Computed values

| Formula | Symmetry | Functional | Result |
|---|---|---|---|
| TiSi2 | Pnma | r2SCAN meta-GGA | shortest Si–Si bond length 2.42 Å; nearest-neighbour Ti–Si distance 2.60 Å |
| Cu2HgSnTe2Se2 | No. 5 | r2SCAN+rVV10 | electronic DOS at the Fermi energy 0.011 per eV per atom |
| W6Fe6C | Fd-3m | r2SCAN meta-GGA | small-sphere absorption in water over the 400–700 nm range 11 μm²/μm³; small-sphere absorption in water over the 700–1350 nm range 3.4 μm²/μm³ |
| barium osmium hydride Ba2OsH6 | No. 225 | r2SCAN meta-GGA | electron DOS mass m_de 6.9 m_0; N_c at 300 K 4.6e+20 per cm³; spacing of the two lowest CBs 0.39 eV; hole mass 4.6 m_0; density-of-states mass m_d* for holes 9.2 m_0; effective DOS N_v (T = 300 K) 7e+20 per cm³ |
| Tl2Ca3O6 | Pbam | r2SCAN meta-GGA | nearest-neighbour Tl–O distance 2.10 Å; nearest-neighbour Ca–O distance 2.30 Å |
| Y4TeSeS2 | P2/m | r2SCAN meta-GGA | Y 4d PDOS at E_F (states/eV/Y atom) 0.51; Te 5s PDOS at E_F (states/eV/Te atom) 0.004; Te 5p PDOS at E_F (states/eV/Te atom) 0.065; Se 4p PDOS at E_F (states/eV/Se atom) 0.049; S 3p PDOS at E_F (states/eV/S atom) 0.031 |
| intermetallic Y2IrGa3 | No. 194 | r2SCAN meta-GGA | ħω_p 2.04 eV; root-mean-square Fermi velocity 3.58 ×10⁵ m/s; product of electrical resistivity ρ and carrier mean free path λ 45.3 ×10⁻¹⁶ Ω m²; min. plasma freq. 1.86 eV; ħω_p (max) 2.35 eV; resistivity–mean free path product along the best axis 38.7 ×10⁻¹⁶ Ω m² |
| intermetallic Mg2In3Ga4 | No. 2 | r2SCAN meta-GGA | electron occupation of the 5s subshell per indium atom 1.2; mean energy of the filled indium 5s states measured from the Fermi level -4.96 eV; electron occupation of the 5p subshell per indium atom 1.9; mean energy of the filled indium 5p states measured from the Fermi level -3.60 eV; electron occupation of the 4s subshell per gallium atom 1.2; mean energy of the filled gallium 4s states measured from the Fermi level -6.18 eV |